Calculated properties

## NbO in Pm-3m, +3% biaxial strain in the (110) plane
HSEsol+SOC results
calculated band gap: 0.00 eV
expt.: unstrained NbO (NaCl type, Pm-3m): band gap 0 eV (a metal, no gap)

## ordered Sc0.5In0.5N in P-4m2, -0.75% uniaxial strain along [001]
SevenNet-l3i5 (machine-learned potential) results
energy difference ΔE with respect to the unstrained lattice: 0.184 meV atom⁻¹
uniaxial stress (tension positive): -0.513 GPa